First-principles data

We ran r2SCAN + Boltzmann transport with a constant relaxation time on Ni2Ta9S6 (No. 189) (at the r2SCAN equilibrium geometry) (remark: this method missed its lab check on Hall coefficients for a constant mean free path; so anisotropic that a polycrystal's value can lie far from the mean) and found that its low-field Hall coefficient R0 for H ∥ a at T = 295 K is -3.58 ×10⁻¹⁰ m³/C, its weak-field ordinary Hall constant at 295 K for a c-axis field (positive if hole-like) is -41.5 ×10⁻¹⁰ m³/C and its ordinary RH at 295 K (low-field limit, directional average, negative if electron-like) is -16.2 ×10⁻¹⁰ m³/C. We ran collision-limit rate theory on PBE0-D3(BJ)//ωB97X-D3(BJ) on the gas-phase reaction Al(CH3CH(CH3)O)(CH3)2 + Si(OH)(OSiH3)3 → Al(CH3)2(OH) + Si(OSiH3)3(OCH(CH3)2) (second reactant: a molecular model of a lone silanol; surface modeled: silica) (remark: not checked against measurements; no saddle was found, and the real rate may be far lower) and found that its upper bound on log10 k_HPL at 100 °C (k in cm³/molecule/s) is -9.9, its upper bound on log10 k_HPL at 200 °C (k in cm³/molecule/s) is -10.0, its upper bound on log10 k_HPL at 300 °C (k in cm³/molecule/s) is -10.1 and its upper bound on log10 k_HPL at 400 °C (k in cm³/molecule/s) is -10.1. We ran r2SCAN+rVV10 on Sr on W's site in 2H-WSe2 (P63/mmc) (remark: this charge state isn't settled) and found that its r_min(Sr–Se), charge state q = -1 is 2.77 angstrom and its displacement of Sr from the lattice site in charge state -1 is 0.02 angstrom. We ran PBEsol + non-self-consistent spin-orbit coupling on rescaled r2SCAN geometries on a self-supporting film (orientation (10-10), thickness 0.71 nm) of osmium (Os) (No. 194) (6 atomic planes, top and bottom Os-terminated and truncated 0.79 Å above the next plane, [0001] transport at 300 K) (remark: not checked against measurements; functionals differ widely on its moments) and found that its ballistic electrical conductance per unit width with a rigid -0.2 eV shift of the Fermi level is 8.97 G₀/nm, its ballistic electrical conductance per unit width with a rigid -0.1 eV shift of the Fermi level is 10.8 G₀/nm, its ballistic electrical conductance per unit width with a rigid +0.1 eV shift of the Fermi level is 9.41 G₀/nm and its ballistic electrical conductance per unit width with a rigid +0.2 eV shift of the Fermi level is 8.55 G₀/nm.